Computed values

According to full matrix elements in PBEsol, on HSE06's bands, rubidium cadmium chloride (RbCdCl₃) in Pnma (carriers: electrons) has a μ_e from full e–ph matrix elements of 36 cm² V⁻¹ s⁻¹.